First-principles data

gaseous SnMe3(NHMe), name: trimethyl(methylamido)tin / CCSD(T)//ωB97X-D3(BJ) (remark: not checked against measurements; the ion is at best metastable) / adiabatic EA: -0.53 eV / vertical detachment energy of the anion: 0.78 eV
gaseous Ir(vtms)(CO), name: carbonyl(vinyltrimethylsilane)iridium / ωB97M-V//ωB97X-D3(BJ) (remark: not checked against measurements) / adiabatic EA: 1.64 eV
gaseous PhPO3H2, name: phenylphosphonic acid / CCSD(T)//ωB97X-D3(BJ) (remark: not checked against measurements; the ion is at best metastable) / adiabatic EA: -0.09 eV / vertical detachment energy of the anion: 0.27 eV
gaseous MnCp(CO)2(PH3), name: dicarbonyl(cyclopentadienyl)(phosphine)manganese / r²SCAN-D4//ωB97X-D3(BJ) (remark: not checked against measurements; the double hybrid and the other functionals disagree; another form is lower in this method) / adiabatic electron affinity for forming the anion as weakly bound fragments: 0.11 eV